Task: estimate the HSE result for Pt2NiGa (P4/mmm) (remark: doubtful: the run may have ended in a false, metastable or unconverged electronic or spin state).
Answer: stiffness matrix element C44 92.87 GPa and maximum spin magnetic moment on a single atom 1.133 μ_B